First-principles data

With a learned potential, on slabs that it relaxed and DFT didn't, we obtain for NdCoSi in P4/nmm an area-weighted surface energy of the Wulff shape (MLIP-relaxed slabs, no DFT relaxation) of 1.26 J/m2, a surface area share of the dominant form in the equilibrium morphology (slabs relaxed by ML potential, not DFT) of 43 %, a flatness of the Wulff polyhedron based on surface slabs relaxed only with a machine-learned force field of 1.94, an equilibrium crystal shape (ECS) elongation from MLFF-relaxed slabs without DFT relaxation of 1 and a Wulff particle sphericity Ψ (surface slabs relaxed by a machine-learning force field, not DFT) of 0.86.